Computed values

SevenNet-l3i5 (machine-learned potential) run on Y3InIr4O14 (space group R-3m, No. 166) finished: arithmetic mean of the Voigt and Reuss shear moduli = 77.10 GPa, E_VRH = 203.9 GPa, Γ-point frequency of the computational cell's topmost phonon branch = 621.1 1/cm, formation energy referenced to the Fd-3m phases of Y2Ir2O7 and In2Ir2O7 = 2.703 meV atom⁻¹, polycrystalline Poisson's ratio ν (Hill average) = 0.323, polycrystalline longitudinal sound velocity = 5.874 km/s
MACE-MPA-0 (machine-learned potential) run on FePt4Pd (space group P4/mmm, No. 123) finished: arithmetic mean of the Voigt and Reuss shear moduli = 74.10 GPa, E_VRH = 200.7 GPa, C11 = 371.7 GPa, C12 = 126.3 GPa, C13 = 191.4 GPa, C33 = 308.1 GPa
PBEsol run on Sc4In3AlN8 (space group R3m, No. 160) finished: arithmetic mean of the Voigt and Reuss shear moduli = 120.9 GPa, E_VRH = 303.0 GPa, C11 = 391.4 GPa, C12 = 125.6 GPa
MACE-MPA-0 (machine-learned potential) run on AgCrTe2 (space group R-3m) finished: arithmetic mean of the Voigt and Reuss shear moduli = 13.36 GPa, E_VRH = 36.24 GPa, C11 = 51.12 GPa, C12 = 19.17 GPa, C13 = 37.04 GPa, C33 = 154.8 GPa
EAM (force field) run on WPt5Cu4 (space group P4/mmm, No. 123) finished: arithmetic mean of the Voigt and Reuss shear moduli = 52.59 GPa, E_VRH = 144.7 GPa, C11 = 295.9 GPa, C12 = 119.8 GPa, C13 = 175.2 GPa, C33 = 221.0 GPa
Stillinger-Weber (force field) run on Cd4ZnTe5 (space group I-4) finished: arithmetic mean of the Voigt and Reuss shear moduli = 20.21 GPa, E_VRH = 52.70 GPa, C11 = 68.88 GPa, C12 = 31.32 GPa, C13 = 34.01 GPa, C33 = 65.70 GPa
MACE-MPA-0 (machine-learned potential) run on CsRbAg6Te3S (space group Cm) finished: arithmetic mean of the Voigt and Reuss shear moduli = 6.16 GPa, E_VRH = 15.68 GPa, formation energy referenced to the C2/m phases of CsRbAg6Te4 and CsRbAg6S4 = 0.015 meV atom⁻¹, polycrystalline Poisson's ratio ν (Hill average) = 0.272, polycrystalline longitudinal sound velocity = 2.039 km/s, aggregate shear-wave velocity V_S = 1.141 km/s
PET-OMat-S (machine-learned potential) run on Y3MoO6 (space group R-3, No. 148) finished: arithmetic mean of the Voigt and Reuss shear moduli = 58.82 GPa, E_VRH = 155.3 GPa, C11 = 235.8 GPa, C12 = 95.20 GPa, C13 = 113.3 GPa, C33 = 185.8 GPa
PET-MAD-S 1.6 (machine-learned potential) run on Sc8TaSbS4 (space group Amm2, No. 38) finished: arithmetic mean of the Voigt and Reuss shear moduli = 43.47 GPa, E_VRH = 109.7 GPa, Γ-point frequency of the computational cell's topmost phonon branch = 348.2 1/cm, polycrystalline Poisson's ratio ν (Hill average) = 0.262, polycrystalline longitudinal sound velocity = 5.454 km/s, aggregate shear-wave velocity V_S = 3.099 km/s
LDA run on MgCd2ZnS3Te (space group Pm, No. 6) finished: arithmetic mean of the Voigt and Reuss shear moduli = 16.35 GPa, E_VRH = 45.25 GPa, Γ-point frequency of the computational cell's topmost phonon branch = 346.0 1/cm, polycrystalline Poisson's ratio ν (Hill average) = 0.384, polycrystalline longitudinal sound velocity = 4.324 km/s, aggregate shear-wave velocity V_S = 1.877 km/s
r2SCAN run on CuInTeS (space group P1, No. 1) finished: arithmetic mean of the Voigt and Reuss shear moduli = 22.98 GPa, E_VRH = 60.87 GPa, Γ-point frequency of the computational cell's topmost phonon branch = 317.9 1/cm, polycrystalline Poisson's ratio ν (Hill average) = 0.325, polycrystalline longitudinal sound velocity = 4.007 km/s, aggregate shear-wave velocity V_S = 2.042 km/s
PBEsol run on SrAsP2 (space group P-1, No. 2) finished: arithmetic mean of the Voigt and Reuss shear moduli = 27.03 GPa, E_VRH = 68.58 GPa, polycrystalline Poisson's ratio ν (Hill average) = 0.269, polycrystalline longitudinal sound velocity = 4.573 km/s, aggregate shear-wave velocity V_S = 2.572 km/s, Debye temperature from elastic wave velocities = 300.4 K
SevenNet-l3i5 (machine-learned potential) run on Cr2Pd2AgAu3 (space group Fmmm) finished: arithmetic mean of the Voigt and Reuss shear moduli = 38.60 GPa, E_VRH = 105.7 GPa, Γ-point frequency of the computational cell's topmost phonon branch = 193.7 1/cm, formation energy referenced to the P4/mmm phases of CrPdAu2 and CrPdAg2 = -12.86 meV atom⁻¹, polycrystalline Poisson's ratio ν (Hill average) = 0.369, polycrystalline longitudinal sound velocity = 3.848 km/s
PET-MAD-S 1.6 (machine-learned potential) run on MgZn4S4Te (space group R3m, No. 160) finished: arithmetic mean of the Voigt and Reuss shear moduli = 28.51 GPa, E_VRH = 74.47 GPa, C11 = 103.8 GPa, C12 = 47.79 GPa, C13 = 37.81 GPa, C33 = 121.4 GPa
PET-OMAD-S (machine-learned potential) run on Sc2BiSe (space group R3m, No. 160) finished: arithmetic mean of the Voigt and Reuss shear moduli = 31.44 GPa, E_VRH = 82.57 GPa, C11 = 100.5 GPa, C12 = 43.39 GPa, C13 = 69.85 GPa, C33 = 111.9 GPa
MACE-MPA-0 (machine-learned potential) run on RbK2Ag3C6 (space group C2/m, No. 12) finished: arithmetic mean of the Voigt and Reuss shear moduli = 18.18 GPa, E_VRH = 46.71 GPa, Γ-point frequency of the computational cell's topmost phonon branch = 1925 1/cm, formation energy referenced to the P4/mmm phases of KAgC2 and RbAgC2 = 2.308 meV atom⁻¹, polycrystalline Poisson's ratio ν (Hill average) = 0.285, polycrystalline longitudinal sound velocity = 4.479 km/s
PET-OMAD-S (machine-learned potential) run on W3Ta3Al2 (space group Pmm2) finished: arithmetic mean of the Voigt and Reuss shear moduli = 95.91 GPa, E_VRH = 249.0 GPa, Γ-point frequency of the computational cell's topmost phonon branch = 326.0 1/cm, polycrystalline Poisson's ratio ν (Hill average) = 0.298, polycrystalline longitudinal sound velocity = 4.741 km/s, aggregate shear-wave velocity V_S = 2.542 km/s
MACE-MPA-0 (machine-learned potential) run on Hf4NbZn5 (space group P4/mmm, No. 123) (remark: doubtful: the cell is unstable against strain in DFT) finished: arithmetic mean of the Voigt and Reuss shear moduli = 38.80 GPa, E_VRH = 104.4 GPa, C11 = 128.7 GPa, C12 = 115.6 GPa, C13 = 99.75 GPa, C33 = 129.1 GPa
rigid-ion Morse (force field) run on SrZn4O5 (space group C2/m) finished: arithmetic mean of the Voigt and Reuss shear moduli = 66.66 GPa, E_VRH = 165.8 GPa, Γ-point frequency of the computational cell's topmost phonon branch = 722.4 1/cm, polycrystalline Poisson's ratio ν (Hill average) = 0.243, polycrystalline longitudinal sound velocity = 5.513 km/s, aggregate shear-wave velocity V_S = 3.212 km/s
PET-MAD-S 1.6 (machine-learned potential) run on Mg3Ta2TiOs6 (space group Cmmm, No. 65) finished: arithmetic mean of the Voigt and Reuss shear moduli = 91.27 GPa, E_VRH = 232.3 GPa, Γ-point frequency of the computational cell's topmost phonon branch = 350.7 1/cm, formation energy referenced to the P4/mmm phases of MgTaOs2 and MgTiOs2 = -8.360 meV atom⁻¹, polycrystalline Poisson's ratio ν (Hill average) = 0.273, polycrystalline longitudinal sound velocity = 4.463 km/s
PET-MAD-S 1.6 (machine-learned potential) run on Zr4Rh4In3Ga (space group Imm2, No. 44) finished: arithmetic mean of the Voigt and Reuss shear moduli = 26.45 GPa, E_VRH = 73.99 GPa, Γ-point frequency of the computational cell's topmost phonon branch = 227.4 1/cm, formation energy referenced to the P-6m2 phases of ZrRhGa and ZrRhIn = 3.783 meV atom⁻¹, polycrystalline Poisson's ratio ν (Hill average) = 0.399, polycrystalline longitudinal sound velocity = 4.188 km/s
SevenNet-0 (machine-learned potential) run on CoCu2 (space group P2/m) finished: arithmetic mean of the Voigt and Reuss shear moduli = 44.03 GPa, E_VRH = 120.9 GPa, polycrystalline Poisson's ratio ν (Hill average) = 0.373, polycrystalline longitudinal sound velocity = 4.932 km/s, aggregate shear-wave velocity V_S = 2.222 km/s, Debye temperature from elastic wave velocities = 330.1 K
PET-OMat-S (machine-learned potential) run on Pd2FePt3Co2Ni2 (space group I4mm, No. 107) finished: arithmetic mean of the Voigt and Reuss shear moduli = 72.57 GPa, E_VRH = 192.1 GPa, Γ-point frequency of the computational cell's topmost phonon branch = 232.9 1/cm, formation energy referenced to the P4mm phases of PdFe2CoNi and PdPt2CoNi = -4.241 meV atom⁻¹, polycrystalline Poisson's ratio ν (Hill average) = 0.324, polycrystalline longitudinal sound velocity = 4.538 km/s
SevenNet-l3i5 (machine-learned potential) run on Ba6ZrO8 (space group Fm-3m, No. 225) finished: arithmetic mean of the Voigt and Reuss shear moduli = 39.54 GPa, E_VRH = 100.1 GPa, C11 = 124.7 GPa, C12 = 44.57 GPa, C44 = 39.21 GPa, polycrystalline Poisson's ratio ν (Hill average) = 0.266
SevenNet-l3i5 (machine-learned potential) run on CaLaNiCu (space group Amm2, No. 38) finished: arithmetic mean of the Voigt and Reuss shear moduli = 14.49 GPa, E_VRH = 39.51 GPa, polycrystalline Poisson's ratio ν (Hill average) = 0.363, polycrystalline longitudinal sound velocity = 3.537 km/s, aggregate shear-wave velocity V_S = 1.640 km/s, Debye temperature from elastic wave velocities = 192.8 K
PET-OMAD-S+D3(BJ) (machine-learned potential) run on Cd4ZnS4Te (space group R3m, No. 160) finished: arithmetic mean of the Voigt and Reuss shear moduli = 16.13 GPa, E_VRH = 44.47 GPa, C11 = 83.31 GPa, C12 = 48.16 GPa, C13 = 45.44 GPa, C33 = 106.6 GPa
MACE-MPA-0 (machine-learned potential) run on Fe4Ir4Mn4AlGa3 (space group P-43m) finished: arithmetic mean of the Voigt and Reuss shear moduli = 50.05 GPa, E_VRH = 137.1 GPa, Γ-point frequency of the computational cell's topmost phonon branch = 320.9 1/cm, formation energy referenced to the F-43m phases of FeIrMnGa and FeIrMnAl = 1.214 meV atom⁻¹, polycrystalline Poisson's ratio ν (Hill average) = 0.370
SevenNet-l3i5 (machine-learned potential) run on AgAuO3 (space group Cc) finished: arithmetic mean of the Voigt and Reuss shear moduli = 29.80 GPa, E_VRH = 77.61 GPa, Γ-point frequency of the computational cell's topmost phonon branch = 547.3 1/cm, formation energy referenced to the Fdd2 phases of Ag2O3 and Au2O3 = -17.32 meV atom⁻¹, polycrystalline Poisson's ratio ν (Hill average) = 0.302, polycrystalline longitudinal sound velocity = 3.515 km/s
MACE-MPA-0+D3(BJ) (machine-learned potential) run on SnWMoS6 (space group Cm, No. 8) finished: arithmetic mean of the Voigt and Reuss shear moduli = 31.95 GPa, E_VRH = 78.86 GPa, polycrystalline Poisson's ratio ν (Hill average) = 0.234
PET-OMAD-S (machine-learned potential) run on RbNbI5Cl (space group P1, No. 1) finished: arithmetic mean of the Voigt and Reuss shear moduli = 3.51 GPa, E_VRH = 9.28 GPa, Γ-point frequency of the computational cell's topmost phonon branch = 311.5 1/cm, formation energy referenced to the R-3 phases of RbNbCl6 and RbNbI6 = 8.386 meV atom⁻¹, polycrystalline Poisson's ratio ν (Hill average) = 0.320, polycrystalline longitudinal sound velocity = 1.685 km/s
MACE-MPA-0 (machine-learned potential) run on Co4CuAg5Al4 (space group P-1, No. 2) finished: arithmetic mean of the Voigt and Reuss shear moduli = 39.92 GPa, E_VRH = 106.9 GPa, Γ-point frequency of the computational cell's topmost phonon branch = 336.9 1/cm, polycrystalline Poisson's ratio ν (Hill average) = 0.339, polycrystalline longitudinal sound velocity = 4.564 km/s, aggregate shear-wave velocity V_S = 2.254 km/s
PBEsol run on CdHg3S2Te2 (space group Amm2, No. 38) finished: arithmetic mean of the Voigt and Reuss shear moduli = 13.21 GPa, E_VRH = 36.41 GPa, polycrystalline Poisson's ratio ν (Hill average) = 0.378, polycrystalline longitudinal sound velocity = 3.049 km/s, aggregate shear-wave velocity V_S = 1.352 km/s, Debye temperature from elastic wave velocities = 146.7 K